Compound  Space group  Case  Theory  Remark  Result
CaIrTeO₆  P3̄1c  -  r2SCAN and HSE06  -  strongest infrared line 486 cm-1; strongest infrared line's intensity 3379 km/mol; total infrared intensity 5666 km/mol; highest polar longitudinal frequency 696 cm-1
SnS2  R-3m  -  r2SCAN + SOC  -  undoped conductivity over relaxation time (a, 900 K) 0.00098 ×10¹⁸ per Ω m s; undoped conductivity over relaxation time (c, 900 K) 0.00038 ×10¹⁸ per Ω m s
Th-Co-Ga compound ThCoGa  P6̄2m  -  DFT (r2SCAN)  -  root mean square Fermi speed 0.33 ×10⁶ m/s; coupling weighted logarithmic mean phonon energy 12 meV; coupling weighted root mean square phonon energy 14 meV; lambda times mean square phonon energy 97 meV²; phonon energy below which half of lambda lies 13 meV; highest phonon energy 31 meV
Zn4B6O12Se  I-43m  -  DFT (r2SCAN)  signs depend on the cell's orientation  second-harmonic coefficient (d14) 0.82 pm/V
RbLi2Ga2(BO3)3  P2/c  -  DFT (r2SCAN)  -  electron Frohlich coupling 3.04; electron polaron binding 160 meV; electron polaron mass 0.99 m_e; mean longitudinal polar phonon 50 meV
W₂MoSe₄S₂  P3m1  -  r2SCAN and r2SCAN+rVV10  -  highest polar longitudinal frequency 426 cm-1
YMnTe3  P21/m  -  r2SCAN+rVV10  -  rms displacement at 298 K (Y, a) 0.114 Å; rms displacement at 298 K (Y, b) 0.091 Å; rms displacement at 298 K (Y, c) 0.099 Å; rms displacement at 298 K (Mn, a) 0.109 Å; rms displacement at 298 K (Mn, b) 0.108 Å; rms displacement at 298 K (Mn, c) 0.104 Å
anatase HfO₂  -  electrons as charge carriers  r2SCAN + SOC  -  Seebeck coefficient at 600 K (doping 1e+18 per cm³) -550 μV/K; Seebeck coefficient at 600 K (doping 1e+19 per cm³) -353 μV/K; Seebeck coefficient at 600 K (doping 1e+20 per cm³) -168 μV/K; Seebeck coefficient at 600 K (doping 1e+21 per cm³) -47 μV/K
AgCu₂AsTe₄  I4̄2m  -  r2SCAN+rVV10  -  rms displacement at 298 K (Ag, c) 0.150 Å; rms displacement at 298 K (Ag, perpendicular to c) 0.160 Å; rms displacement at 298 K (Cu, c) 0.150 Å; rms displacement at 298 K (Cu, perpendicular to c) 0.146 Å; rms displacement at 298 K (As, c) 0.108 Å; rms displacement at 298 K (As, perpendicular to c) 0.114 Å
CaCuO2  P4/mmm  Ca 2p core level, reference: calcium, in space group 225  DFT (r2SCAN)  -  binding energy from the valence band top 344.82 eV; binding energy shift -1.38 eV; initial state part of the shift -3.49 eV; screening part of the shift 2.11 eV
Sr₂ZnSbN  P2₁/m  p-type carriers  r2SCAN + SOC  The undoped crystal's own electrons and holes change the coefficient by 10 μV/K or more up to 10¹⁹ per cm³ at 900 K, and the second set's often at heavier doping and lower temperature too. Those values hang on the gap, and on giving electrons and holes the same relaxation time. r2SCAN usually makes a gap too narrow. HSE06 gives these bands a gap of 1.00 eV  Seebeck coefficient at 900 K (doping 1e+18 per cm³) 310 μV/K; Seebeck coefficient at 900 K (doping 1e+19 per cm³) 351 μV/K; Seebeck coefficient at 900 K (doping 1e+20 per cm³) 184 μV/K; Seebeck coefficient at 900 K (doping 1e+21 per cm³) 52 μV/K
alpha-La₂W₂O₉  -  p-type carriers  HSE06 + SOC  -  Seebeck coefficient at 300 K (doping 1e+18 per cm³) 658 μV/K; Seebeck coefficient at 300 K (doping 1e+19 per cm³) 460 μV/K; Seebeck coefficient at 300 K (doping 1e+20 per cm³) 264 μV/K; Seebeck coefficient at 300 K (doping 1e+21 per cm³) 80 μV/K
ScSbTe3  Pnma  -  r2SCAN+rVV10  -  formation energy -0.76 eV/atom
Sm3Rh2  R-3  -  DFT (r2SCAN)  -  superconducting temperature at other mu star without 4f moments (0.10) 1.3 K; superconducting temperature at other mu star without 4f moments (0.16) 0.45 K
Ba₂Si (barium silicide)  Fm3̄m  -  DFT (r2SCAN)  -  mean on site force constant (Ba) 38 N/m; mean on site force constant (Si) 47 N/m
Na2Co(SeO4)2·2H2O  P-1  -  r2SCAN+U  -  mean phonon frequency (Na) 158 cm-1; mean phonon frequency (Co) 198 cm-1; mean phonon frequency (H) 1695 cm-1; mean phonon frequency (Se) 334 cm-1; mean phonon frequency (O) 442 cm-1